Compound, Space group, Case, Functional, Remark, Result
SrGa2Si2O8, "P2_1/c, #14", missing strontium atom, r2SCAN with HSE06 band edges, further charges may be stable, "zero-phonon energy for electron capture at a centre of charge -1 3.53 eV; lattice relaxation energy for electron capture by the -1 charge state 1.29 eV; average phonon energy for electron capture in charge state -1 76 meV; HR factor S, lower limit (e⁻ capture, charge state -1) 16.9; configuration-coordinate crossing-point barrier for electron capture by the -1 charge state 0.98 eV; Eem (radiative e⁻ capture, initial charge -1) 2.24 eV"
LuAG (Lu3Al5O12), -, native lutetium interstitial, r2SCAN with HSE06 band edges, further charges may be stable, zero-phonon energy for hole capture at a centre of charge +2 4.85 eV; reorganization energy for hole capture by the q = +2 defect 1.22 eV; emission maximum assuming radiative hole capture by a center of charge +2 3.63 eV; photoluminescence linewidth at 300 K for recombination of a valence-band hole with the defect in charge state +2 0.71 eV
Sm(IO3)3, P21/c, "O vacancy, site 4e at 0.23 0.21 0.83", r2SCAN with HSE06 band edges, further charges may be stable, "zero-phonon energy for electron capture at a centre of charge +1 2.91 eV; lattice relaxation energy for electron capture by the +1 charge state 0.97 eV; average phonon energy for electron capture in charge state +1 54 meV; configuration-coordinate crossing-point barrier for electron capture by the +1 charge state 0.98 eV; Eem (radiative e⁻ capture, initial charge +1) 1.94 eV; spectral width of the emission at T = 300 K (e⁻ capture, initial q = +1) 0.61 eV"
chalcopyrite CuBS2, -, chromium dopant on a copper site, r2SCAN with HSE06 band edges, -, "zero-phonon energy for electron capture at a centre of charge +1 1.51 eV; lattice relaxation energy for electron capture by the +1 charge state 0.12 eV; average phonon energy for electron capture in charge state +1 50 meV; HR factor S, lower limit (e⁻ capture, charge state +1) 2.3; configuration-coordinate crossing-point barrier for electron capture by the +1 charge state 4.12 eV; Eem (radiative e⁻ capture, initial charge +1) 1.39 eV"
LiCaTmF6, "P4_2nm, #102", calcium-on-thulium antisite, r2SCAN with HSE06 band edges, further charges may be stable, "zero-phonon energy for electron capture at a centre of charge 0 6.28 eV; lattice relaxation energy for electron capture by the 0 charge state 2.05 eV; average phonon energy for electron capture in charge state 0 41 meV; HR factor S, lower limit (e⁻ capture, charge state 0) 49.5; configuration-coordinate crossing-point barrier for electron capture by the 0 charge state 2.19 eV; Eem (radiative e⁻ capture, initial charge 0) 4.24 eV"
LaBi3Te6, "P2_1/m, #11", "missing tellurium atom, site 2e at 0.12 0.25 0.48", r2SCAN+rVV10 with HSE06 band edges, further charges may be stable, zero-phonon energy for hole capture at a centre of charge +1 0.62 eV; reorganization energy for hole capture by the q = +1 defect 0.34 eV; average phonon energy for hole capture in charge state +1 10 meV; lower limit of the Huang-Rhys parameter for hole capture at q = +1 33.8; classical barrier height Eb for nonradiative h⁺ capture at q = +1 0.06 eV
Al2AsP, P-4m2, interstitial P, r2SCAN with HSE06 band edges, -, zero-phonon energy for hole capture at a centre of charge 0 0.97 eV; reorganization energy for hole capture by the q = 0 defect 0.80 eV; average phonon energy for hole capture in charge state 0 16 meV; lower limit of the Huang-Rhys parameter for hole capture at q = 0 49.9; classical barrier height Eb for nonradiative h⁺ capture at q = 0 0.01 eV
ZnZrNb2O8, "P2, #3", "fluorine dopant on an oxygen site, site 2e at 0.28 0.8 0.81", r2SCAN with HSE06 band edges, -, zero-phonon energy for hole capture at a centre of charge 0 4.15 eV; reorganization energy for hole capture by the q = 0 defect 0.99 eV; average phonon energy for hole capture in charge state 0 69 meV; lower limit of the Huang-Rhys parameter for hole capture at q = 0 14.5; classical barrier height Eb for nonradiative h⁺ capture at q = 0 2.52 eV; emission maximum assuming radiative hole capture by a center of charge 0 3.16 eV
ZnAl10O16, R3m, "Zn on Al's site, site 3a at 0 0 0.62", r2SCAN with HSE06 band edges, further charges may be stable, "zero-phonon energy for electron capture at a centre of charge 0 5.11 eV; lattice relaxation energy for electron capture by the 0 charge state 1.36 eV; average phonon energy for electron capture in charge state 0 76 meV; HR factor S, lower limit (e⁻ capture, charge state 0) 17.9; configuration-coordinate crossing-point barrier for electron capture by the 0 charge state 2.60 eV; Eem (radiative e⁻ capture, initial charge 0) 3.76 eV"
3C-SiC, -, interstitial cobalt, r2SCAN with HSE06 band edges, -, zero-phonon energy for hole capture at a centre of charge 0 1.41 eV; reorganization energy for hole capture by the q = 0 defect 0.34 eV; average phonon energy for hole capture in charge state 0 79 meV; lower limit of the Huang-Rhys parameter for hole capture at q = 0 4.3; classical barrier height Eb for nonradiative h⁺ capture at q = 0 0.84 eV; emission maximum assuming radiative hole capture by a center of charge 0 1.07 eV
La2MoO6, "I4_1/acd, #142", "missing oxygen atom, site 16e at 0.24 0 0.25", r2SCAN with HSE06 band edges, further charges may be stable, zero-phonon energy for hole capture at a centre of charge +1 2.84 eV; reorganization energy for hole capture by the q = +1 defect 0.88 eV; average phonon energy for hole capture in charge state +1 78 meV; lower limit of the Huang-Rhys parameter for hole capture at q = +1 11.4; classical barrier height Eb for nonradiative h⁺ capture at q = +1 1.09 eV; emission maximum assuming radiative hole capture by a center of charge +1 1.96 eV
ScTiSbO6, P-31c, Si on Sb's site, r2SCAN with HSE06 band edges, -, "zero-phonon energy for electron capture at a centre of charge 0 3.26 eV; lattice relaxation energy for electron capture by the 0 charge state 1.24 eV; average phonon energy for electron capture in charge state 0 59 meV; HR factor S, lower limit (e⁻ capture, charge state 0) 20.9; configuration-coordinate crossing-point barrier for electron capture by the 0 charge state 0.82 eV; Eem (radiative e⁻ capture, initial charge 0) 2.02 eV"
BaSi4O9, "P-6c2, #188", "missing silicon atom, site 6k at 0.45 0.03 0.25", HSE06, -, "zero-phonon energy for electron capture at a centre of charge -1 3.20 eV; lattice relaxation energy for electron capture by the -1 charge state 2.12 eV; average phonon energy for electron capture in charge state -1 98 meV; HR factor S, lower limit (e⁻ capture, charge state -1) 21.8; configuration-coordinate crossing-point barrier for electron capture by the -1 charge state 0.14 eV"
MgScGaO4, Imma, Li on Mg's site, r2SCAN with HSE06 band edges, further charges may be stable, "zero-phonon energy for electron capture at a centre of charge 0 3.43 eV; lattice relaxation energy for electron capture by the 0 charge state 1.22 eV; average phonon energy for electron capture in charge state 0 56 meV; HR factor S, lower limit (e⁻ capture, charge state 0) 21.8; configuration-coordinate crossing-point barrier for electron capture by the 0 charge state 1.00 eV; Eem (radiative e⁻ capture, initial charge 0) 2.21 eV"
ordered ZnTe0.75Se0.25, "P-43m, #215", fluorine dopant on a tellurium site, r2SCAN+rVV10 with HSE06 band edges, -, "zero-phonon energy for electron capture at a centre of charge 0 1.25 eV; lattice relaxation energy for electron capture by the 0 charge state 0.97 eV; average phonon energy for electron capture in charge state 0 15 meV; HR factor S, lower limit (e⁻ capture, charge state 0) 63.0; configuration-coordinate crossing-point barrier for electron capture by the 0 charge state 0.02 eV"
InF3, "R-3c, #167", native fluorine interstitial, r2SCAN with HSE06 band edges, -, "zero-phonon energy for electron capture at a centre of charge 0 3.80 eV; lattice relaxation energy for electron capture by the 0 charge state 2.60 eV; average phonon energy for electron capture in charge state 0 47 meV; HR factor S, lower limit (e⁻ capture, charge state 0) 55.8; configuration-coordinate crossing-point barrier for electron capture by the 0 charge state 0.14 eV; Eem (radiative e⁻ capture, initial charge 0) 1.20 eV"
monoclinic ZrO2, -, tin dopant on a zirconium site, r2SCAN with HSE06 band edges, further charges may be stable, zero-phonon energy for hole capture at a centre of charge -2 4.19 eV; reorganization energy for hole capture by the q = -2 defect 0.96 eV; average phonon energy for hole capture in charge state -2 63 meV; lower limit of the Huang-Rhys parameter for hole capture at q = -2 15.2; classical barrier height Eb for nonradiative h⁺ capture at q = -2 2.70 eV; emission maximum assuming radiative hole capture by a center of charge -2 3.22 eV
Ba2GeO4, "P2_1/c, #14", "missing barium atom, site 4e at 0.32 0.66 0.58", r2SCAN with HSE06 band edges, -, "zero-phonon energy for electron capture at a centre of charge -1 4.21 eV; lattice relaxation energy for electron capture by the -1 charge state 1.31 eV; average phonon energy for electron capture in charge state -1 49 meV; HR factor S, lower limit (e⁻ capture, charge state -1) 26.9; configuration-coordinate crossing-point barrier for electron capture by the -1 charge state 1.60 eV; Eem (radiative e⁻ capture, initial charge -1) 2.90 eV"
CuGaTeSe, "Cc, #9", iron dopant on a copper site, r2SCAN+rVV10 with HSE06 band edges, -, "zero-phonon energy for electron capture at a centre of charge +1 0.74 eV; lattice relaxation energy for electron capture by the +1 charge state 0.13 eV; average phonon energy for electron capture in charge state +1 19 meV; HR factor S, lower limit (e⁻ capture, charge state +1) 6.6; configuration-coordinate crossing-point barrier for electron capture by the +1 charge state 0.75 eV; Eem (radiative e⁻ capture, initial charge +1) 0.62 eV"
K2Te3, Pnma, "F on Te's site, site 4c at 0.24 0.25 0.79", r2SCAN+rVV10 with HSE06 band edges, -, "zero-phonon energy for electron capture at a centre of charge 0 0.69 eV; lattice relaxation energy for electron capture by the 0 charge state 0.34 eV; average phonon energy for electron capture in charge state 0 13 meV; HR factor S, lower limit (e⁻ capture, charge state 0) 25.8; configuration-coordinate crossing-point barrier for electron capture by the 0 charge state 0.09 eV; Eem (radiative e⁻ capture, initial charge 0) 0.35 eV"
antiperovskite Sr3GeO, "Pnma, #62", nitrogen dopant on a germanium site, r2SCAN+rVV10 with HSE06 band edges, -, "zero-phonon energy for electron capture at a centre of charge +1 0.37 eV; lattice relaxation energy for electron capture by the +1 charge state 0.34 eV; average phonon energy for electron capture in charge state +1 26 meV; HR factor S, lower limit (e⁻ capture, charge state +1) 13.1; configuration-coordinate crossing-point barrier for electron capture by the +1 charge state 0.00 eV"
Ba2SrO3, "Immm, #71", lithium dopant on a strontium site, r2SCAN with HSE06 band edges, -, "zero-phonon energy for electron capture at a centre of charge 0 3.03 eV; lattice relaxation energy for electron capture by the 0 charge state 0.72 eV; average phonon energy for electron capture in charge state 0 37 meV; HR factor S, lower limit (e⁻ capture, charge state 0) 19.4; configuration-coordinate crossing-point barrier for electron capture by the 0 charge state 1.84 eV; Eem (radiative e⁻ capture, initial charge 0) 2.30 eV"
MgGeTeO6, "P-31c, #163", antimony dopant on a tellurium site, r2SCAN with HSE06 band edges, further charges may be stable, "zero-phonon energy for electron capture at a centre of charge 0 3.01 eV; lattice relaxation energy for electron capture by the 0 charge state 1.25 eV; average phonon energy for electron capture in charge state 0 60 meV; HR factor S, lower limit (e⁻ capture, charge state 0) 20.9; configuration-coordinate crossing-point barrier for electron capture by the 0 charge state 0.62 eV; Eem (radiative e⁻ capture, initial charge 0) 1.76 eV"
Sr2InNbO6, P21/c, "O vacancy, site 4e at 0.26 0.73 0.46", r2SCAN with HSE06 band edges, -, zero-phonon energy for hole capture at a centre of charge +1 3.18 eV; reorganization energy for hole capture by the q = +1 defect 1.11 eV; average phonon energy for hole capture in charge state +1 51 meV; lower limit of the Huang-Rhys parameter for hole capture at q = +1 21.6; classical barrier height Eb for nonradiative h⁺ capture at q = +1 0.95 eV; emission maximum assuming radiative hole capture by a center of charge +1 2.06 eV